{"formula": "reaction intermediate for cleavage of the Cd–S bond in Cd(OH)(H2O)2-SH (CdS cluster model) by HCl in aqueous solution", "case": "3 further explicit waters, etchant at 1 mol/L, its parts already together, a path on which the metal first binds the new group; at this point: with the bond whole and a new group other than water on the metal", "xc": "B3LYP-D4/C-PCM", "d(Cd–S) for the bond to the leaving group [Å]": 2.471, "length of the new Cd-Cl bond [Å]": 2.475, "∠(new bond, bond to LG) [degrees]": 140}